DFT results

When CuNiCoSnS4 (P21) is calculated with r2SCAN+rVV10, the ρ is 5.39 g cm⁻³, the E_hull (compound itself excluded from the hull) is 75 meV atom⁻¹, the E_coh is 4.16 eV atom⁻¹ and the density of states at the Fermi level is 0.26 per eV per atom.
When CaCuZnMnSe4 (R3m, No. 160) is calculated with r²SCAN, the formation energy per atom is -1.03 eV atom⁻¹.
We ran r2SCAN+rVV10 on the tungsten zinc arsenide WZn3As4 (P1, No. 1) and found that its formation energy per atom is -0.07 eV atom⁻¹.
We ran HSE on ordered In0.5Al0.5Te (R3m, No. 160) and found that its theoretical band gap is 1.26 eV.